We ran r²SCAN on In-site Zr in zinc blende indium phosphide [F-43m] (charge state +1) (remark: such values missed their lab check, which had only other elements; one k-point can split like atoms by about 0.3 eV) and found that its P 2p ΔBE (initial state, defective minus perfect crystal, 4-atom average at 2.5 Å from the defect center) is 0.13 eV and its In 3d ΔBE (initial state, defective minus perfect crystal, 12-atom average at 4.2 Å from the defect center) is 0.32 eV.

When a vacancy on the P sublattice in zinc blende gallium phosphide [F-43m] (charge state +1) is calculated with r²SCAN (remark: such values missed their lab check, which had only other elements), the mean P 2p BE shift vs. defect-free bulk in the initial-state approximation (2 atoms 3.9 Å from the defect centre, lower-valued of 2 groups at this distance) is 0.41 eV and the initial-state P 2p core-level binding energy shift relative to the pristine crystal, averaged over 3 atoms at 3.9 Å from the defect center (higher value of 2 inequivalent site types at that distance) is 0.45 eV.